DFT results

crystal, symmetry, case, method, remark, result
MoSTe, R3m, "(0001) biaxial strain, ε = +1.5%", PBE+rVV10L, -, E_strain 5.623 meV atom⁻¹; average in-plane stress (σ_xx + σ_yy)/2 (tensile > 0) 2.797 GPa
ScBiAl2O6, R3, "+1.6% strain along [1-100], no Poisson relaxation", GGA-PBE, -, E_strain 2.445 meV atom⁻¹; stress along the uniaxial loading direction (positive for tension) 4.968 GPa
Ti3C2, R3m, "(0001) biaxial strain, ε = +3%", GFN1-xTB (tight binding), -, E_strain 23.28 meV atom⁻¹; average in-plane stress (σ_xx + σ_yy)/2 (tensile > 0) 9.444 GPa
WMoSTe3, P3m1, +1% biaxial strain in the (0001) plane, rev-vdW-DF2, -, E_strain 2.401 meV atom⁻¹; average in-plane stress (σ_xx + σ_yy)/2 (tensile > 0) 1.711 GPa
Ni3Cu3Sn2, Pm, uniaxial strain ∥ [001]: -1%, MACE-MPA-0 (machine-learned potential), -, E_strain 0.576 meV atom⁻¹; stress along the uniaxial loading direction (positive for tension) -1.399 GPa
In6Te3Se2S, Cm, applied [010]–[001] shear of +1.12%, PBE+D3(BJ), -, E_strain 0.107 meV atom⁻¹; σ_shear 0.097 GPa
Sn3SiGe2, Imm2, "(001) biaxial strain, ε = +2%", GGA-PBE, -, E_strain 5.579 meV atom⁻¹; average in-plane stress (σ_xx + σ_yy)/2 (tensile > 0) 1.470 GPa
sphalerite-type CdSe, -, uniaxial strain ∥ [110]: +0.5%, MACE-MPA-0 (machine-learned potential), -, E_strain 0.082 meV atom⁻¹; stress along the uniaxial loading direction (positive for tension) 0.173 GPa
θ-Al2O3, C2/m, uniaxial strain ∥ [010]: -0.5%, PET-OMAD-S (machine-learned potential), -, E_strain 0.256 meV atom⁻¹; stress along the uniaxial loading direction (positive for tension) -1.762 GPa
51R-SiC, R3m, "(0001) biaxial strain, ε_∥ = +4.5%, ε_⊥ = 0", PET-OMat-S (machine-learned potential), -, E_strain 67.97 meV atom⁻¹; average in-plane stress (σ_xx + σ_yy)/2 (tensile > 0) 20.77 GPa
HfSi3O8, C2/m, applied [010]–[100] shear of +0.75%, GGA-PBEsol, -, E_strain 0.285 meV atom⁻¹; σ_shear 1.372 GPa
Ga2AlSb3, C2/m, "(001) biaxial strain, ε = -1%", PET-OMat-S (machine-learned potential), -, E_strain 1.514 meV atom⁻¹; average in-plane stress (σ_xx + σ_yy)/2 (tensile > 0) -1.037 GPa
MoGeSi, I4mm, "(001) biaxial strain, ε = +2%", GGA-PBEsol, -, E_strain 14.85 meV atom⁻¹; average in-plane stress (σ_xx + σ_yy)/2 (tensile > 0) 8.281 GPa
Cr2Fe2C, P4/mmm, uniaxial strain ∥ [001]: +1%, GGA-PBE, doubtful, E_strain 1.590 meV atom⁻¹; stress along the uniaxial loading direction (positive for tension) 5.397 GPa
ordered Ga0.75Al0.25As, Pmm2, "(100) biaxial strain, ε = -2%", PET-OMAD-S (machine-learned potential), -, E_strain 7.795 meV atom⁻¹; average in-plane stress (σ_xx + σ_yy)/2 (tensile > 0) -2.778 GPa
ordered Cd0.2Hg0.2Zn0.6Te, Cm, "+3% strain along [001], no Poisson relaxation", Stillinger-Weber (force field), -, E_strain 5.693 meV atom⁻¹; stress along the uniaxial loading direction (positive for tension) 1.991 GPa
ordered MoS0.5Se1.5, P3m1, "(0001) biaxial strain, ε = -0.75%", PBE+D3(BJ), -, E_strain 1.589 meV atom⁻¹; average in-plane stress (σ_xx + σ_yy)/2 (tensile > 0) -1.730 GPa
AgNa4Cl5, Immm, "(001) biaxial strain, ε = -1.5%", CHGNet 0.3.0 (machine-learned potential), -, E_strain 0.911 meV atom⁻¹; average in-plane stress (σ_xx + σ_yy)/2 (tensile > 0) -0.417 GPa
2H-SnS2, P-3m1, +2.25% shear strain between [11-20] and [0001], revTPSS, doubtful: it includes the strain energy of another functional's geometry, E_strain 0.448 meV atom⁻¹
MnB2VO6, R-3, applied [11-20]–[1-100] shear of +1.12%, MACE-MPA-0 (machine-learned potential), -, E_strain 0.303 meV atom⁻¹; σ_shear 0.887 GPa
wurtzite BeTe, -, uniaxial strain ∥ [11-20]: +0.75%, LDA, -, E_strain 0.340 meV atom⁻¹; stress along the uniaxial loading direction (positive for tension) 0.840 GPa
Co4Al3Si, R3, +0.8% biaxial strain in the (0001) plane, SevenNet-l3i5 (machine-learned potential), -, E_strain 1.380 meV atom⁻¹; average in-plane stress (σ_xx + σ_yy)/2 (tensile > 0) 2.307 GPa
PbCl2, -, "freestanding sheet, +4.5% equibiaxial in-plane strain", WC, -, E_strain 14.09 meV atom⁻¹; average in-plane stress (tensile positive) 0.891 N/m
Cs2YAsSe, P-6m2, uniaxial strain ∥ [11-20]: +0.8%, GGA-PBE, -, E_strain 0.004 meV atom⁻¹; stress along the uniaxial loading direction (positive for tension) 0.025 GPa
ordered Hf0.5Zr0.5N, C2/m, "(010) biaxial strain, ε_∥ = +2.4%, ε_⊥ = 0", MACE-MPA-0 (machine-learned potential), -, E_strain 23.83 meV atom⁻¹; average in-plane stress (σ_xx + σ_yy)/2 (tensile > 0) 12.51 GPa
LiNbO3-type ZnSnO3, R3c, uniaxial strain ∥ [11-20]: -2%, rigid-ion Morse (force field), -, E_strain 3.490 meV atom⁻¹; stress along the uniaxial loading direction (positive for tension) -4.949 GPa
2H-Si0.5Ge0.5, -, uniaxial strain ∥ [1-100]: -2.25%, GFN1-xTB (tight binding), -, E_strain 4.079 meV atom⁻¹; stress along the uniaxial loading direction (positive for tension) -2.502 GPa
HgZnTe2, R3m, +1.2% biaxial strain in the (11-20) plane, MACE-MPA-0 (machine-learned potential), -, E_strain 2.137 meV atom⁻¹; average in-plane stress (σ_xx + σ_yy)/2 (tensile > 0) 0.849 GPa
α-LiAlO2, R-3m, uniaxial strain ∥ [0001]: +1%, PET-OMat-S (machine-learned potential), -, E_strain 0.612 meV atom⁻¹; stress along the uniaxial loading direction (positive for tension) 2.413 GPa
trigonal Te, P3_221, uniaxial strain ∥ [1-100]: -0.8%, GGA-PBEsol, -, E_strain 0.227 meV atom⁻¹; stress along the uniaxial loading direction (positive for tension) -0.262 GPa
cubic K3Bi, -, "+2% strain along [110], no Poisson relaxation", GGA-PBEsol, -, E_strain 1.217 meV atom⁻¹; stress along the uniaxial loading direction (positive for tension) 0.512 GPa
CSi3, P3m1, uniaxial strain ∥ [0001]: +1.2%, Tersoff (force field), -, E_strain 1.781 meV atom⁻¹; stress along the uniaxial loading direction (positive for tension) 3.307 GPa